Simulation summary

With r2SCAN+rVV10, we obtain for sodium strontium orthoborate (P2_1/c, No. 14) a calculated largest gap near EF of 4.517 eV and a calculated energy of the lowest unoccupied state relative to the highest occupied state of 4.517 eV.
Calculations on Cu_Ni in Al4NiCo2Ru (C2, No. 5) (sublattice concentration 1/4) with vdW-DF2 (remark: doubtful: the run may have ended in a false, metastable or unconverged electronic or spin state) yield a spin polarization P close to the Fermi level of 2.21 %, a total spin magnetic moment of the cell of 0.607 Bohr magnetons and a largest local spin magnetic moment μ_spin of 0.143 Bohr magnetons.
With r²SCAN, we obtain for a thin (10-10)-oriented layer of AuPdSb2 (approximately 15 Å thick, with Bi on the outermost Sb sites) an average DOS within approximately ±0.2 eV of the Fermi level of 0.439 states/eV per atom.
Calculations on a thin (100)-oriented layer of Sn4CaSe6 (slab thickness of about 9 Å, surface indexed in the ordered cell) with HSE yield an average DOS within approximately ±0.2 eV of the Fermi level of 0.283 states/eV per atom.
With HSE06+D3(BJ), we obtain for V_Se^0 (site 2 of 4) in Pt3TaSe8 (P-3m1, No. 164) (36 atoms per supercell, pure elements as reference) (remark: doubtful: it includes the strain energy of another functional's geometry) an energy of formation of 2.5 eV.
With rVV10, we obtain for the (001) BaTeSe2 surface (C2/c, No. 15) (7.2 Å thick) a calculated direct band gap of 0.495 eV.
Calculations on Pd substituting for Ge in Ni2Ge (P63/mmc) (1 in 12) with GGA-PBEsol yield an average DOS within approximately ±0.4 eV of the Fermi level of 0.634 states/eV per atom.
With HSE, we obtain for Rb3AlF6 (I4/m) a calculated largest gap near EF of 8.579 eV and a calculated energy of the lowest unoccupied state relative to the highest occupied state of 8.579 eV.
Calculations on a thin (100)-oriented layer of NiPt3 (approximately 8 Å thick, with W on the outermost Ni sites) with WC yield an average DOS within approximately ±0.2 eV of the Fermi level of 1.109 states/eV per atom.
With HSE06+D3(BJ), we obtain for a neutral Br interstitial in La2GeBr2 (P-3m1) (35-atom cell, from the pure elements) (remark: doubtful: it includes the strain energy of another functional's geometry) an energy of formation of -0.8 eV.
Calculations on C_N in PtRhSr2N (P4/mmm, No. 123) (sublattice concentration 1/6) with PBEsol+DMFT yield a largest long-lived d-shell local moment in the paramagnetic state of 0.086 Bohr magnetons and a max. d-shell μ_inst of 1.209 Bohr magnetons.
Calculations on a neutral Na vacancy in a sheet of Na2PdCl6 (36-atom cell) with HSEsol yield a calculated largest gap near EF of 2.563 eV, a calculated energy of the lowest unoccupied state relative to the highest occupied state of 0.140 eV, a total spin magnetic moment of the cell of 1 Bohr magnetons and a largest local spin magnetic moment μ_spin of 0.160 Bohr magnetons.